Computed values

Q: What does r²SCAN+rVV10 give for a vacuum-separated Hf0.5Zr0.5O2 (101) slab containing 8 cation planes and constructed from the non-centrosymmetric orthorhombic structure (space group Pca2_1) (polar axis c, Hf and Zr in alternate planes, with 4 H2O taken up on each face and 1 × (H⁺ taken off on the positive face and H⁺ added on the negative face) per 37 Å² cell) (remark: not checked against measurements)?
A: The mean bond length of oxygen with 3 cation neighbours on the negatively polarised face is 2.12 Å, the average Bader charge of 3-fold cation-coordinated oxygen at the negatively polarized surface is -1.31 e, the mean metal–OH distance for OH bonded to 1 metal atom at the negative polar face is 2.16 Å, the average Bader charge of OH coordinated to 1 cation on the negatively polarized surface is -0.68 e, the d_avg(OH–cation) for 2-fold coordination at the negative polar surface is 2.22 Å and the average QTAIM charge of OH with 2 cation neighbors at the surface with negative polarization charge is -0.70 e.

Q: What does PBE0-D3(BJ) on r²SCAN+rVV10 geometries give for the reaction Si-O + H2O → Si-OH + H-O of one molecule with one Si-O bond in hydrogen-free a-SiOC containing 9 at.% carbon (Si42C10O64 cell) (at one 1.61 Å bond picked as typical, with the attacked Si bonded to 4 O, and the leaving O to 2 Si at an angle of 129° to the bond) (remark: not checked against measurements; the glass is a bond-switching model)?
A: The E(pre-reaction complex) − E(empty glass) − E(free molecule) is -0.40 eV.